Computed values

When SnSSe [Cc, no. 9] is calculated with PBE+D3(BJ), the formation enthalpy is -0.35 eV atom⁻¹.